DFT results

Formula  Case  Method  Remark  Result
M-phase (P21/c) ZrO$_{2}$ (-101) film with 8 layers of metal ions and vacuum on both sides  biaxially strained by -3%, no adsorbates  r²SCAN+rVV10  not checked against measurements  spacing between cation layers 1 and 2 (counted from the surface, mean of both faces) 1.918 Å; spacing between cation layers 2 and 3 (counted from the surface, mean of both faces) 2.092 Å; spacing between cation layers 3 and 4 (counted from the surface, mean of both faces) 2.092 Å; spacing between cation layers 4 and 5 (counted from the surface, mean of both faces) 2.056 Å
zinc-blende Ge$_{0.5}$Si$_{0.5}$  P incorporated on the Ge sublattice ($\mathrm{P_{Ge}}$), ordered model, q = +1  PBEsol  -  distance from P to Si (the 4 nearest Si) 2.36 Å; stretching force constant between P and Si (the 4 nearest Si) 5.4 eV/Å²
isolated system of one neutral manganese atom and one neutral yttrium atom  lowest electronic state found, relative to the separated-atom limit  scalar-relativistic Hartree-Fock  not checked against measurements  interaction energy (0.25 Å apart) 10031.7 eV; interaction energy (0.3 Å apart) 6670.1 eV; interaction energy (0.35 Å apart) 4433.6 eV; interaction energy (0.4 Å apart) 3061.8 eV; interaction energy (0.45 Å apart) 2201.7 eV; interaction energy (0.5 Å apart) 1618.3 eV
reaction Mo((CH3)3CN)2(N(CH3)2)2* + H* → Mo((CH3)3CN)2(N(CH3)2)* + HN(CH3)2* on Mo(110)  -  harmonic transition-state theory on RPBE//rev-vdW-DF2  only an estimate, as no saddle converged  log10 of the forward rate constant in s⁻¹ (200 °C, per site at unit coverages) -2.4; log10 of the forward rate constant in s⁻¹ (300 °C, per site at unit coverages) 0.4; log10 of the forward rate constant in s⁻¹ (400 °C, per site at unit coverages) 2.4; log10 of the backward rate constant in s⁻¹ (300 °C, per site at unit coverages) -5.6
amorphous mixed oxide of indium, gallium and zinc in the atomic proportions 1:3:2  Zn atom (neighbours O at 1.97, 1.97 and 2.07 Å; nearest metal Ga at 2.79 Å; 1.37 Å from the defect) at an O vacancy (charge +1; the missing O was bonded to 1 Ga and 3 Zn; nearest metals Zn at 1.4 Å, Ga at 1.6 Å, Ga at 3.2 Å, Zn at 3.2 Å and Ga at 3.6 Å)  LAK on r²SCAN geometries  a learned potential made the glass; this form is never the stable one in HSE06  net s spin on the atom (in its PAW sphere) 0.077 electrons; net p spin on the atom (in its PAW sphere) 0.067 electrons; net d spin on the atom (in its PAW sphere) 0.003 electrons
dissociation of Rh(acac)3* into Rh(acac)2* and acac* on Rh(111) with 5.1 preadsorbed H atoms per nm²  1.57 nm² cell, acac: acetylacetonate  RPBE//rev-vdW-DF2  DFT didn't follow the whole path; the reactant is unbound in this method, so this means little  activation barrier from the adsorbed reactant 0.96 eV
amorphous Ta$_{2}$O$_{5}$ surface bearing 4.7 OH groups per nm²  reaction [C2H3O2]H* + HfCl4 → [C2H3O2]HfCl3* + HCl at a full inhibitor layer of acetic acid (bound by AcOH + OH* → C2H3O2* + H2O; 3.9 per nm²), 1.27 nm² slab cell, gas phase at 10 Pa  transition-state theory on ωB97M-V//r²SCAN+rVV10  not checked against measurements; an unconfirmed saddle; one patch of a glass that a learned potential made; the slab has a lower form; with estimated vibrations  log10 of the net rate per site in s⁻¹, ignoring competing reactions (150 °C) -4.2; log10 of the net rate per site in s⁻¹, ignoring competing reactions (250 °C) -0.9; log10 of the net rate per site in s⁻¹, ignoring competing reactions (350 °C) 1.4
aqueous [Co(H2O2)(O2)(H2O)4]⁺  octahedral, quintet, ligand bound by 1 O and 1 OH, protonated at O and coordinated O; ligand, in any protonation state: peroxide  ωB97M-V/SMD//B3LYP-D4 with no outer waters  a ligand is largely a radical, so the oxidation state is only formal  intrinsic atomic orbital charge on Co 1.41 e; intrinsic atomic orbital charge on the H2O2 ligand -0.08 e; intrinsic atomic orbital charge on the O2 ligand -0.74 e; mean intrinsic atomic orbital charge per water ligand 0.10 e; intrinsic atomic orbital charge on the most positive H 0.442 e; spin population on Co 2.78